Calculated properties

tetragonal AgAl₇La₂ (P4̄m2, #115) by DFT-r2SCAN → width of the hyperbolic region 0.00 eV, average interband ε₂ between 800 and 2500 nm 47
monoclinic Mo₄Nb₃Ti₄ (C2/m, #12) by DFT-r2SCAN → width of the hyperbolic region 0.00 eV, average interband ε₂ between 800 and 2500 nm 65
hexagonal Mg₃SrZn₂ (P6/mmm, #191) by DFT-r2SCAN → width of the hyperbolic region 0.00 eV, average interband ε₂ between 800 and 2500 nm 43
tetragonal IrPtSc₂ (P4/mmm, #123) by DFT-r2SCAN → width of the hyperbolic region 0.00 eV, average interband ε₂ between 800 and 2500 nm 25
Rh7Al3 (C2/m) by DFT-r2SCAN → width of the hyperbolic region 0.00 eV, average interband ε₂ between 800 and 2500 nm 64
orthorhombic BiIn₄Sn (Pmmn, #59) by DFT-r2SCAN → width of the hyperbolic region 0.00 eV, average interband ε₂ between 800 and 2500 nm 90
C14 Be₂Fe by DFT-r2SCAN → width of the hyperbolic region 0.00 eV, average interband ε₂ between 800 and 2500 nm 36
tetragonal AgPd₃Zr₈ (P4/mmm, #123) by DFT-r2SCAN → width of the hyperbolic region 0.00 eV, average interband ε₂ between 800 and 2500 nm 38
tetragonal Ga₉Mg₂Zn (P4/mmm, #123) by DFT-r2SCAN → width of the hyperbolic region 0.00 eV, average interband ε₂ between 800 and 2500 nm 114
orthorhombic Ga₅Pt₃Sr₂ (Ibam, #72) by DFT-r2SCAN → width of the hyperbolic region 0.00 eV, average interband ε₂ between 800 and 2500 nm 41
orthorhombic AuPdY₂ (Amm2, #38) by DFT-r2SCAN → width of the hyperbolic region 0.00 eV, average interband ε₂ between 800 and 2500 nm 38
tetragonal BiPt₂Zr₂ (P4/mbm, #127) by DFT-r2SCAN → width of the hyperbolic region 0.00 eV, average interband ε₂ between 800 and 2500 nm 51